DFT results

amorphous In-Zn oxide (In:Zn = 1:2), Zn atom (neighbours O at 1.89, 1.96 and 2.02 Å; H at 1.68 Å; nearest metal Zn at 2.73 Å; 1.68 Å from the defect) at an O vacancy holding one H (charge +1; as H on metal; the missing O was bonded to 1 In and 3 Zn; nearest metals Zn at 1.7 Å, In at 1.9 Å, Zn at 2.2 Å, Zn at 2.7 Å and In at 3.3 Å); r2SCAN (remark: not checked against measurements; a learned potential made the glass; without the cell's charged background, about 0.2 eV higher per unit of positive charge; with the core hole its sign may differ); initial-state Zn 1s core-level shift (CLS) from the mean Zn binding energy in the defect-free film: 1.03 eV; initial-state Zn 1s core-level shift (CLS) from the same atom's binding energy in the pristine structure: 0.89 eV
amorphous ternary oxide containing gallium and zinc in a mole ratio of 1 to 2, Zn atom (bonded to 4 O; 2.65 Å from the defect) at an O vacancy holding two H (charge +2; as one H on metal and a hydroxyl; the missing O was bonded to 4 Zn; nearest metals Zn at 1.8 Å, Zn at 1.9 Å, Zn at 2.1 Å, Zn at 2.4 Å and Zn at 3.4 Å); r2SCAN (remark: not checked against measurements; a learned potential made the glass; without the cell's charged background, about 0.2 eV higher per unit of positive charge; with the core hole its sign may differ); initial-state Zn 1s core-level shift (CLS) from the mean Zn binding energy in the defect-free film: -0.01 eV; initial-state Zn 1s core-level shift (CLS) from the same atom's binding energy in the pristine structure: 0.16 eV
amorphous In-Zn oxide (In:Zn = 1:3), Zn atom (bonded to 4 O; 3.93 Å from the defect) at an O vacancy with one H 4.1 Å away (charge -1; as H on metal; the missing O was bonded to 1 In and 3 Zn; the metals nearest to the vacant site are In at 1.4 Å, Zn at 1.8 Å, Zn at 2.1 Å, Zn at 2.7 Å and Zn at 3.3 Å); r2SCAN (remark: not checked against measurements; a learned potential made the glass; it may ionize in a larger cell; metals trap two of the electrons, and in HSE06 such forms are almost never as stable as charge +1; without the cell's charged background, about 0.2 eV higher per unit of positive charge; with the core hole its sign may differ); initial-state Zn 1s core-level shift (CLS) from the mean Zn binding energy in the defect-free film: 0.06 eV; initial-state Zn 1s core-level shift (CLS) from the same atom's binding energy in the pristine structure: -0.11 eV
amorphous InGaZnO4 of low density (5.24 g/cm³), Zn atom (bonded to 4 O; 3.41 Å from the defect) at interstitial H (charge +1; as a hydroxyl; nearest metals Zn at 2.5 Å, Zn at 2.6 Å, Ga at 3.3 Å, Zn at 3.4 Å and In at 3.4 Å); r2SCAN (remark: not checked against measurements; a learned potential made the glass; includes a lasting rearrangement of the glass; without the cell's charged background, about 0.2 eV higher per unit of positive charge; with the core hole its sign may differ); initial-state Zn 1s core-level shift (CLS) from the mean Zn binding energy in the defect-free film: -0.10 eV; initial-state Zn 1s core-level shift (CLS) from the same atom's binding energy in the pristine structure: 0.01 eV
amorphous ternary oxide containing indium and zinc in a mole ratio of 1 to 5, Zn atom (bonded to 4 O; 2.68 Å from the defect) at interstitial H (charge -1; as a hydroxyl; nearest metals Zn at 2.4 Å, Zn at 2.6 Å, Zn at 2.7 Å, Zn at 2.9 Å and Zn at 3.0 Å); r2SCAN (remark: not checked against measurements; a learned potential made the glass; it may ionize in a larger cell; metals trap two of the electrons, and in HSE06 such forms are almost never as stable as charge +1; without the cell's charged background, about 0.2 eV higher per unit of positive charge; with the core hole its sign may differ); initial-state Zn 1s core-level shift (CLS) from the mean Zn binding energy in the defect-free film: -0.28 eV; initial-state Zn 1s core-level shift (CLS) from the same atom's binding energy in the pristine structure: 0.07 eV
amorphous oxide with a metal composition of In:Ga:Zn = 1:3:6, Zn atom (bonded to 5 O; 3.90 Å from the defect) at an O vacancy holding one H (charge +1; as H on metal; the missing O was bonded to 1 In, 1 Ga and 2 Zn; nearest metals Zn at 1.9 Å, Zn at 2.0 Å, Ga at 2.4 Å, In at 2.4 Å and Zn at 2.9 Å); r2SCAN (remark: not checked against measurements; a learned potential made the glass; without the cell's charged background, about 0.2 eV higher per unit of positive charge; with the core hole its sign may differ); initial-state Zn 1s core-level shift (CLS) from the mean Zn binding energy in the defect-free film: 0.35 eV; initial-state Zn 1s core-level shift (CLS) from the same atom's binding energy in the pristine structure: 0.17 eV